Calculated properties

1. trigonal Ag2ScAlO4 (space group P-3m1, trigonal), 1 + 1 superlattice: PBEsol ΔHf -2.15 eV/atom
2. trigonal Sc2InGaO6 (space group P-3m1, trigonal): RS-DDH calculated band gap 4.13 eV